Simulation summary

When the gas-phase ion-pair formation e⁻ + NHiPr → iPr⁺ + NH⁻ + e⁻ (parent molecule: isopropylaminyl radical) is calculated with B2GP-PLYP-D3(BJ)//ωB97X-D3(BJ) (remark: not checked against measurements), the thermochemical threshold E_th(0 K) is 10.31 eV. We ran CCSD(T)//ωB97X-D3(BJ) on the gas-phase dissociative electron attachment e⁻ + InF(OH) → In(OH) + F⁻ (remark: not checked against measurements) and found that its thermochemical threshold E_th(0 K) is -0.55 eV. When the gas-phase dissociative ionization e⁻ + Al(EtCp)Me → Al(EtCp)⁺ + CH3 + 2 e⁻ is calculated with B2GP-PLYP-D3(BJ)//ωB97X-D3(BJ) (remark: not checked against measurements), the thermochemical threshold E_th(0 K) is 8.38 eV. When the reaction LuBr3(g) + e⁻ → LuBr2(g) + Br⁻(g) is calculated with PBE0-D3(BJ)//ωB97X-D3(BJ) (remark: not checked against measurements), the thermochemical threshold E_th(0 K) is 1.23 eV. When the gas-phase dissociative electron attachment e⁻ + InH3(PMe3) → InH2(PMe3)⁻ + H is calculated with ωB97M-V//ωB97X-D3(BJ) (remark: not checked against measurements), the thermochemical threshold E_th(0 K) is 2.21 eV. When the gas-phase dissociative electron attachment e⁻ + SnCl2(NHMe2) → SnCl2⁻ + HNMe2 is calculated with ωB97M-V//ωB97X-D3(BJ) (remark: not checked against measurements), the thermochemical threshold E_th(0 K) is -0.44 eV. When the gas-phase dissociative ionization e⁻ + GaMe2(CH2tBu) → GaMe2 + CH2tBu⁺ (rearranged) + 2 e⁻ is calculated with PBE0-D3(BJ)//ωB97X-D3(BJ) (remark: not checked against measurements), the thermochemical threshold E_th(0 K) is 9.41 eV. We ran r2SCAN-D4//ωB97X-D3(BJ) on the gas-phase dissociative ionization e⁻ + AlMe2Ph → AlMe2 + Ph⁺ + 2 e⁻ (remark: not checked against measurements) and found that its thermochemical threshold E_th(0 K) is 11.95 eV. When ion-pair production in the gas phase (e + CH2BrI → CH2I⁺ + Br⁻ + e) is calculated with r2SCAN-D4//ωB97X-D3(BJ) (remark: not checked against measurements), the thermochemical threshold E_th(0 K) is 7.81 eV. We ran PBE0-D3(BJ)//ωB97X-D3(BJ) on the electron-induced loss of a singly charged chlorine cation from gas-phase WCl3(NH2) leaving neutral WCl2(NH2) and 2 free electrons (remark: not checked against measurements) and found that its thermochemical threshold E_th(0 K) is 16.73 eV. We ran r2SCAN-D4//ωB97X-D3(BJ) on the reaction IrO2Cl2(g) + e⁻ → IrO2Cl(g) + Cl⁻(g) (remark: not checked against measurements) and found that its thermochemical threshold E_th(0 K) is -1.87 eV. When the gas-phase dissociative ionization e⁻ + ZrEtCl2 → ZrEtCl + Cl⁺ + 2 e⁻ is calculated with CCSD(T)//ωB97X-D3(BJ) (remark: not checked against measurements; a ground state's spin is unsure), the thermochemical threshold E_th(0 K) is 18.30 eV.